Simulation summary

According to DFT-r2SCAN, W at the Ir/TiN coincidence phase boundary with (111) planes facing each other and Ti-terminated TiN (solute coverage 1 atom per 1.02 nm², 16:13 coincidence cell, 13.9° rotation, TiN strained 0.8% and 0.8%) (remark: this method missed its lab check; an idealized interface, with no sites tried inside the TiN; the conductor would break within itself first) has a Rice-Wang change in the work of separation per solute atom (negative if embrittling) (solute on the TiN fracture surface) of 3.98 eV and a change in the work of separation per area (solute on the TiN fracture surface) of 0.62 J/m². At the RPBE level, interstitial N at the coincidence interface of IrAl(110) with Ta-terminated WC-type TaN(0001) (one solute atom per 1.14 nm², matched at 9:16 surface cells, rotated by 5.9°, TaN strained by -0.4% and -4.2%) (remark: the same calculation in r2SCAN missed its lab check; an idealized interface, with no sites tried inside the TaN; the conductor would break within itself first) shows a Rice-Wang change in the work of separation per solute atom (negative if embrittling) (solute on the TaN fracture surface) of -2.20 eV. At the DFT-r2SCAN level, Cl substituting for Al at the metastable form of the coincidence interface of Al-terminated θ-CuAl2(001) with Ta-terminated WC-type TaN(0001) (solute coverage 1 atom per 1.08 nm², 3:15 coincidence cell, 15° rotation, TaN strained 0.1% and -3.7%) (remark: this method missed its lab check; an idealized interface, with no sites tried inside the TaN; the clean interface may be only metastable; the fracture surfaces are metastable; the host has moments that may be an artifact; the conductor would break within itself first) shows a Rice-Wang change in the work of separation per solute atom (negative if embrittling) (solute on the TaN fracture surface) of -4.35 eV and a change in the work of separation per area (solute on the TaN fracture surface) of -0.65 J/m². At the RPBE level, substitutional P on the Al sublattice at the Σ3 (112)/[1-10] STGB in L1_2 Al3Sc (1.64 nm² per solute atom) (remark: not checked against measurements; the cut leaves faces that lie above the crystal's plain ones) shows a Rice-Wang change in the work of separation per solute atom (negative if embrittling) (solute at its most stable site on either fracture surface) of -0.64 eV. According to DFT-r2SCAN, Mo impurity at the (11-21) symmetric tilt boundary with [1-100] tilt axis in hexagonal close-packed Ru (0.84 nm² per solute atom) (remark: only its sign was checked against measurements; the host has moments that may be an artifact) has a Rice-Wang change in the work of separation per solute atom (negative if embrittling) (solute at its most stable site on either fracture surface) of -0.11 eV and a change in the work of separation per area (solute at its most stable site on either fracture surface) of -0.02 J/m². According to RPBE, Cl at the coincidence interface of Cu(111) with bcc Ta(110) (one solute atom per 0.78 nm², matched at 14:10 surface cells, rotated by 10.2°, Ta strained by 3.1% and -2.7%) (remark: the same calculation in r2SCAN missed its lab check; an idealized interface, with no sites tried inside the Ta; the conductor would break within itself first) has a Rice-Wang change in the work of separation per solute atom (negative if embrittling) (solute on the Ta fracture surface) of -3.71 eV. At the DFT-r2SCAN level, P at the coincidence interface of Ir(111) with O-terminated α-quartz SiO2(0001) (one solute atom per 0.83 nm², matched at 13:4 surface cells, rotated by 13.9°, SiO2 strained by -0.4% and -0.4%) (remark: this method missed its lab check; an idealized interface, with no sites tried inside the SiO2; the partner has distorted; the fracture surfaces are metastable; the bare oxygen-rich face may have a lower form) shows a Rice-Wang change in the work of separation per solute atom (negative if embrittling) (solute on the Ir fracture surface) of 0.33 eV and a change in the work of separation per area (solute on the Ir fracture surface) of 0.06 J/m². According to DFT-r2SCAN, sulfur substituting for ruthenium at the Σ7 (321)[-111] symmetric tilt grain boundary in CsCl-type RuAl (1.00 nm² per solute atom) (remark: not checked against measurements; the host has moments that may be an artifact) has a Rice-Wang change in the work of separation per solute atom (negative if embrittling) (solute at its most stable site on either fracture surface) of -2.18 eV, a change in the work of separation per area (solute at its most stable site on either fracture surface) of -0.35 J/m² and a free-surface segregation energy from a substitutional site in bulk RuAl (negative if bound) (solute at its most stable site on either fracture surface) of -3.61 eV. At the RPBE level, B (interstitial) at the Al3Sc/TiN coincidence interface ((111)∥(111), Ti-terminated TiN) (solute coverage 1 atom per 0.87 nm², 1:4 coincidence cell, 0° rotation, TiN strained -3.4% and -3.4%) (remark: the same calculation in r2SCAN missed its lab check; an idealized interface, with no sites tried inside the TiN; the conductor would break within itself first) shows a Rice-Wang change in the work of separation per solute atom (negative if embrittling) (solute on the TiN fracture surface) of -0.35 eV. At the RPBE+D4 level, Mn impurity at the coincidence-matched Cu(111)/bilayer-graphene heterointerface (area per solute 0.66 nm², commensurate at 12:13 surface cells, twist angle of 16.1°, in-plane strains of -1.5% and -1.5% in the graphene) (remark: the same calculation in r2SCAN missed its lab check; an idealized interface, with no sites tried inside the graphene) shows a Rice-Wang change in the work of separation per solute atom (negative if embrittling) (solute on the graphene fracture surface) of 3.11 eV. According to RPBE, Si at the coincidence interface of Mo(110) with bcc Ta(110) (one solute atom per 0.63 nm², matched at 9:8 surface cells, rotated by 19.5°, Ta strained by 1.1% and 1.1%) (remark: the same calculation in r2SCAN missed its lab check; an idealized interface, with no sites tried inside the Ta; an atom of the conductor has entered the other material) has a Rice-Wang change in the work of separation per solute atom (negative if embrittling) (solute on the Ta fracture surface) of -0.34 eV. At the DFT-r2SCAN level, Cl at the bcc Mo Σ17 (530)[001] symmetric tilt grain boundary (0.87 nm² per solute atom) (remark: only its sign was checked against measurements) shows a Rice-Wang change in the work of separation per solute atom (negative if embrittling) (solute left where the cleavage finds it) of -4.09 eV and a change in the work of separation per area (solute left where the cleavage finds it) of -0.75 J/m². According to DFT-r2SCAN, interstitial N at the coincidence interface of C54 TiSi2(001) with Si-terminated 3C-SiC(111) (a single solute atom per 0.59 nm², 3:7 in-plane cell ratio, misoriented by 10.7°, SiC strained 1.6%/1%, shortest axis taken as a and longest as c) (remark: this method missed its lab check; an idealized interface, with no sites tried inside the SiC; includes a transfer of charge that parted faces wouldn't have) has a Rice-Wang change in the work of separation per solute atom (negative if embrittling) (solute on the SiC fracture surface) of 0.96 eV and a change in the work of separation per area (solute on the SiC fracture surface) of 0.26 J/m². At the DFT-PBEsol level, Ta_Al at the Σ3 (112)[1-10] STGB in CsCl-type NiAl (0.80 nm² per solute atom) (remark: not checked against measurements) shows a Rice-Wang change in the work of separation per solute atom (negative if embrittling) (solute at its most stable site on either fracture surface) of -0.26 eV. According to RPBE, Ta at the Cu Σ3 (111)[1-10] symmetric tilt GB (fcc) (0.66 nm² per solute atom) (remark: only its sign in r2SCAN was checked against measurements) has a Rice-Wang change in the work of separation per solute atom (negative if embrittling) (solute at its most stable site on either fracture surface) of -0.01 eV. According to RPBE, interstitial N at the coincidence interface of B20 CoSi(001) with TiN(001) (solute coverage 1 atom per 0.77 nm², 4:9 coincidence cell, 0° rotation, TiN strained -2.4% and -2.4%) (remark: the same calculation in r2SCAN missed its lab check; an idealized interface, with no sites tried inside the TiN; the interface was relaxed in a higher electronic state; the host has moments that may be an artifact) has a Rice-Wang change in the work of separation per solute atom (negative if embrittling) (solute on the CoSi fracture surface) of 0.19 eV. According to RPBE, Pd at the coincidence interface of Cu(111) with Ta-terminated trigonal Ta2N(0001) (one solute atom per 0.72 nm², matched at 13:9 surface cells, rotated by 13.9°, Ta2N strained by -1.2% and -1.2%) (remark: the same calculation in r2SCAN missed its lab check; an idealized interface, with no sites tried inside the Ta2N; the conductor would break within itself first) has a Rice-Wang change in the work of separation per solute atom (negative if embrittling) (solute on the Ta2N fracture surface) of -0.53 eV. At the DFT-PBEsol level, Al-segregated Mo(110)/TiN(001) coincidence interface (solute coverage 1 atom per 0.84 nm², 12:10 coincidence cell, 26.2° rotation, TiN strained -1.9% and -4.1%) (remark: the same calculation in r2SCAN missed its lab check; an idealized interface, with no sites tried inside the TiN; the fracture surfaces are metastable) shows a Rice-Wang change in the work of separation per solute atom (negative if embrittling) (solute on the Mo fracture surface) of -1.05 eV. According to DFT-PBEsol, H at the Σ5 (210)[001] symmetric tilt grain boundary in bcc W (one solute atom per 0.90 nm²) (remark: only its sign in r2SCAN was checked against measurements) has a Rice-Wang change in the work of separation per solute atom (negative if embrittling) (solute left where the cleavage finds it) of -0.60 eV. At the DFT-PBEsol level, Al at the Rh Σ3 (112)[1-10] symmetric tilt GB (fcc) (0.71 nm² per solute atom) (remark: only its sign in r2SCAN was checked against measurements) shows a Rice-Wang change in the work of separation per solute atom (negative if embrittling) (solute at its most stable site on either fracture surface) of -0.32 eV. According to DFT-PBEsol, Si substituting for Al at the coincidence interface of NiAl(110) with bcc Ta(110) (solute coverage 1 atom per 0.70 nm², 2:3 coincidence cell, 0° rotation, Ta strained 0.1% and 0.1%) (remark: the same calculation in r2SCAN missed its lab check; an idealized interface, with no sites tried inside the Ta; the conductor would break within itself first) has a Rice-Wang change in the work of separation per solute atom (negative if embrittling) (solute on the Ta fracture surface) of 2.01 eV. According to rev-vdW-DF2, interstitial N at the coincidence interface of NiAl(110) with two sheets of graphene (area per solute 1.04 nm², commensurate at 9:20 surface cells, twist angle of 30°, in-plane strains of 0.8% and -1.2% in the graphene) (remark: the same calculation in r2SCAN missed its lab check; an idealized interface, with no sites tried inside the graphene) has a Rice-Wang change in the work of separation per solute atom (negative if embrittling) (solute on the NiAl fracture surface) of 0.04 eV. At the RPBE level, interstitial C at the metastable form of the coincidence interface of C54 TiSi2(001) with N-terminated wurtzite AlN(000-1) (a single solute atom per 0.79 nm², 4:9 in-plane cell ratio, misoriented by 0.1°, AlN strained 2.5%/1.9%, shortest axis taken as a and longest as c) (remark: the same calculation in r2SCAN missed its lab check; an idealized interface, with no sites tried inside the AlN; the clean interface may be only metastable; the fracture surfaces are metastable; the conductor would break within itself first; includes a transfer of charge that parted faces wouldn't have) shows a Rice-Wang change in the work of separation per solute atom (negative if embrittling) (solute on the AlN fracture surface) of -1.41 eV. According to RPBE, S impurity at the Σ5 (310)[001] symmetric tilt grain boundary in face-centered cubic Ag (1.07 nm² per solute atom) (remark: only its sign in r2SCAN was checked against measurements) has a Rice-Wang change in the work of separation per solute atom (negative if embrittling) (solute at its most stable site on either fracture surface) of -0.80 eV.